YCuW2O8 (P2/c, No. 13) | HISS | calculated max. energy gap near E_F 3.119 eV | calculated energy gap between occupied and unoccupied states 3.119 eV